Calculated properties

With PBEsol on rescaled r2SCAN geometries (VASP), we obtain for oxygen occupying the carbon site at a fault with the (4,1) stacking sequence on the (0001) plane of carborundum (space group No. 186) (polytype 4H, Zhdanov numbers along the outward normal of the Si face, net charge 0) (remark: not checked against measurements; a lower structure may be missing) a segregation energy (on the site nearest the fault plane, negative if bound, from the bulk's cubic site) of -0.490 eV.